First-principles data

4H-SiC(000-1), with one H on each top C atom, after adsorbing 2.0 HF per nm², 0.98 nm² cell | RPBE//r²SCAN+rVV10 (remark: a rebuilt layer, which a real surface needn't reach; on the hexagonally stacked one of this polytype's two terraces; r2SCAN+rVV10 missed its lab check on level shifts) | surface-modification-induced change in vacuum level relative to the electrostatic potential at the slab center: 0.98 eV